First-principles data

| crystal | symmetry | case | theory | remark | Fermi contact term of the ¹¹⁹Sn hyperfine interaction [MHz] | anisotropic ¹¹⁹Sn hyperfine coupling constant b (A∥ = a + 2b) [MHz] |
|---|---|---|---|---|---|---|
| rutile SnO2 | P42/mnm | Ga on Sn's site next to In on Sn's site, charge -1, spin 1/2, about Cs symmetry, nucleus: Sn with 6 O at 2.02 to 2.10 Å, 3.77 Å from the atom with the most spin | DD-PBE0 on HSE06 geometries | the isotropic part lacks core polarization | 11.6 | -0.42 |
| c-Si | - | tin on a lattice site paired with a copper interstitial, charge 0, spin 1/2, about C2v symmetry, nucleus: Sn with 4 Si at 2.53 to 2.59 Å and 1 Cu at 2.77 Å, part of the defect, 2.77 Å from the atom with the most spin | DFT-HSE06 | probably depends on the cell's size; the isotropic part lacks core polarization | -244 | -1.54 |
| cubic GaAs | - | tin at the gallium position paired with a missing gallium atom, charge 0, spin 1, about Cs symmetry, nucleus: Sn with 4 As at 2.58 to 2.61 Å, part of the defect, 5.93 Å from the atom with the most spin | PBEsol on HSE06 geometries | probably depends on the cell's size; the isotropic part lacks core polarization | -20.9 | -4.30 |